- Ti2IrRh [Fm-3m]: r2SCAN+D3(BJ)-ATM formation energy -0.85 eV/atom
- tetragonal InScAl2Sb4 [#82]: HSE06 formation energy -0.33 eV/atom
- tetragonal BaLaRh2Ge2 [#99]: PBEsol formation energy -0.77 eV/atom
- tetragonal CrMoNi10 [#139]: PET-OMat-S (machine-learned potential) formation energy 0.01 eV/atom